Benchmark for ThNI (P4/nmm)

### Lattice constant a
| source | value | notes |
|---|---|---|
| expt. | 4.107 Å | PbFCl type |
| r2SCAN+D3(BJ) | 4.108 Å | calculated |
| rev-vdW-DF2 | 4.108 Å | calculated |

### Lattice constant c
| source | value | notes |
|---|---|---|
| expt. | 9.242 Å | PbFCl type |
| rev-vdW-DF2 | 9.211 Å | calculated |
| r2SCAN+D3(BJ) | 9.315 Å | calculated |